Q: What does PBEsol give for ordered Sn<sub>0.5</sub>Ge<sub>0.5</sub>Si<sub>4</sub>C in Cm?
A: The volume is 17.6 Å3/atom.